HfS2 (P-3m1) with 2.08% of the S sites occupied by Cl (6.2×10²⁰ cm⁻³) (non-SOC calculation, bulk layered phase, ordered array of charge-neutral dopants, undoped lattice constants from r2SCAN+rVV10) was studied in TASK on r2SCAN+rVV10 geometries (remark: the same calculation in HSE06 missed its lab check), where its c-axis optical effective mass of the undoped host at the same electron density in the rigid-band approximation equals 3.63 m₀ and its conductivity effective mass perpendicular to c (pristine host, rigid-band model, same electron density) equals 0.504 m₀.
Within HSE06 on r2SCAN geometries, hexagonal ZnO (P63mc) with As substituting for 2.78% of the Zn atoms (1.2×10²¹ cm⁻³) (q = 0 dopants in a periodic supercell, undoped-host r2SCAN lattice parameters, site symmetry C_s, scalar-relativistic) (remark: this method missed its lab check; another form is close in energy, and other methods may prefer it) is found to have a c-axis optical effective mass of the undoped host at the same electron density in the rigid-band approximation of 0.435 m₀ and a conductivity effective mass perpendicular to c (pristine host, rigid-band model, same electron density) of 0.453 m₀.
Within LAK on r2SCAN geometries, R3m InGaZnO4 with 11.1% of the Ga atoms replaced by P (1.4×10²¹ cm⁻³) (ordered uncharged dopants of point symmetry m, crystal with separate gallium and zinc layers, r2SCAN-optimized lattice of the undoped material, spin-orbit effects ignored) (remark: the same calculation in HSE06 missed its lab check; another form is close in energy, and other methods may prefer it) is found to have a c-axis optical effective mass of the undoped host at the same electron density in the rigid-band approximation of 0.957 m₀ and a conductivity effective mass perpendicular to c (pristine host, rigid-band model, same electron density) of 0.535 m₀.
Within LAK on r2SCAN geometries, Ta-substituted anatase TiO2 (I41/amd) ([Ta] = 1.8×10²¹ cm⁻³, 6.25% of Ti sites) (periodic dopants in charge state q = 0, undoped lattice parameters from r2SCAN, w/o SOC) (remark: the same calculation in HSE06 missed its lab check) is found to have a c-axis optical effective mass of the undoped host at the same electron density in the rigid-band approximation of 13.5 m₀ and a conductivity effective mass perpendicular to c (pristine host, rigid-band model, same electron density) of 0.782 m₀.
Within LAK on r2SCAN geometries, P-doped SnO2 (P42/mnm, 2.08% of Sn sites substituted, 5.7×10²⁰ cm⁻³) (periodic dopants in charge state q = 0, undoped lattice parameters from r2SCAN, w/o SOC) (remark: the same calculation in HSE06 missed its lab check) is found to have a c-axis optical effective mass of the undoped host at the same electron density in the rigid-band approximation of 0.309 m₀ and a conductivity effective mass perpendicular to c (pristine host, rigid-band model, same electron density) of 0.376 m₀.
Within TASK on r2SCAN geometries, wurtzite CdSe (P63mc) with Br on 1.39% of the Se sites (2.4×10²⁰ cm⁻³) (periodic array of neutral dopants, at the undoped r2SCAN+rVV10 lattice, no spin-orbit coupling) (remark: the same calculation in HSE06 missed its lab check) is found to have a c-axis optical effective mass of the undoped host at the same electron density in the rigid-band approximation of 0.252 m₀ and a conductivity effective mass perpendicular to c (pristine host, rigid-band model, same electron density) of 0.288 m₀.
GaAlAs2 (P-4m2) with Mg on 12.5% of the Al sites (1.4×10²¹ cm⁻³) (ordered alloy, periodic array of neutral dopants, at the undoped r2SCAN lattice, no spin-orbit coupling) was studied in r2SCAN (remark: the same calculation in HSE06 missed its lab check), where its optical effective mass along c of the undoped host in the rigid-band approximation at the same hole concentration equals 0.510 m₀ and its optical mass m*_opt normal to c (undoped host, rigid bands, same hole concentration) equals 0.510 m₀.
Within TASK on r2SCAN geometries, GaN (P63mc) with Ti on 2.78% of the Ga sites (1.2×10²¹ cm⁻³) (periodic array of neutral dopants, at the undoped r2SCAN lattice, site symmetry m, no spin-orbit coupling) (remark: the same calculation in HSE06 missed its lab check; another form is close in energy, and other methods may prefer it; dopant states pin the Fermi level, so the carrier count is an estimate) is found to have a c-axis optical effective mass of the undoped host at the same electron density in the rigid-band approximation of 0.227 m₀ and a conductivity effective mass perpendicular to c (pristine host, rigid-band model, same electron density) of 0.256 m₀.